[rev-vdW-DF2] 211 MAX phase Zr₂AlC, neutral antisite Zr on the Al sublattice (Zr_Al), 32-atom supercell: density of states within about 0.4 eV of the Fermi level = 0.495 states/eV per atom
[DFT (r2SCAN)] rock-salt TiN (Fm-3m), In substituting for Ti, 1 in 16: density of states within about 0.4 eV of the Fermi level = 0.372 states/eV per atom
[WC] MgCu4Sn (F-43m): density of states within about 0.4 eV of the Fermi level = 0.159 states/eV per atom
[WC] tetragonal MnCo₄Ni₃ (P4̄m2, #115), substitutional Fe impurity at the Co site (Fe_Co) (site 3 of 3), 25% Fe substitution: density of states within about 0.4 eV of the Fermi level = 1.246 states/eV per atom, spin polarisation near the Fermi level = -10.15 %, net spin moment of the cell = 11.06 μB, largest spin moment on one atom = 2.614 μB
[PBE+D3(BJ)] monoclinic NbSnS₂Se₂ (P2/m, #10), substitutional N impurity at the S site (N_S), 1/8 substitution: density of states within about 0.4 eV of the Fermi level = 0.299 states/eV per atom
[DFT (r2SCAN)] tetragonal Li₄RhH₄ (I4/m, #87), substitutional N impurity at the H site (N_H), 1/16 substitution: density of states within about 0.4 eV of the Fermi level = 0.124 states/eV per atom
[DFT (PBE)] VTaNbC3 (P3m1), neutral V-on-Nb antisite, 24-atom cell: density of states within about 0.4 eV of the Fermi level = 0.410 states/eV per atom
[DFT (PBE)] trigonal TiSi₂TaC₄ (P3m1, #156): density of states within about 0.4 eV of the Fermi level = 0.229 states/eV per atom
[vdW-DF-C09] trigonal HfZr₂CN₂ (P3m1, #156), neutral Hf vacancy (V_Hf), 24-atom supercell: density of states within about 0.4 eV of the Fermi level = 0.191 states/eV per atom
[DFT (PBE)] cubic ZrCo₂ (Fd3̄m, #227), substitutional Mo impurity at the Co site (Mo_Co), 6.25% Mo substitution: density of states within about 0.4 eV of the Fermi level = 1.227 states/eV per atom
[DFT (PBEsol)] hexagonal MoRu (P6̄m2, #187), neutral Mo vacancy (V_Mo), +1.6% biaxial strain in the (0001) plane, 36-atom supercell: density of states within about 0.4 eV of the Fermi level = 1.051 states/eV per atom
[DFT (PBEsol)] tetragonal PdCu₃ (P4/mmm, #123), at a (001) biaxial strain of -2%: density of states within about 0.4 eV of the Fermi level = 0.340 states/eV per atom
[DFT (PBE)] monoclinic HfZrTi₂Si₈ (Cm, #8): density of states within about 0.4 eV of the Fermi level = 0.276 states/eV per atom
[revTPSS] RhCuAl4 (I422), Au substituting for Rh, 1 in 4: density of states within about 0.4 eV of the Fermi level = 0.405 states/eV per atom
[LAK] LiCu2P2 (I4/mmm): density of states within about 0.4 eV of the Fermi level = 0.199 states/eV per atom
[DFT (PBE)] tetragonal HfZrN₂ (I4₁/amd, #141), neutral Zr vacancy (V_Zr), 32-atom supercell: density of states within about 0.4 eV of the Fermi level = 0.268 states/eV per atom